formula; case; functional; remark; relaxation energy in charge state +1, from the equilibrium geometry of charge state 0 [eV]
ZnO; vacancy-Cu pair (V_O–Cu_Zn), spin magnetic moments of 0 and 1 μB in charge states +1 and 0, respectively; DD-r2SCAN; "a lower electronic state was found; one charge is never the lowest (negative U); such values missed their lab check"; 2.53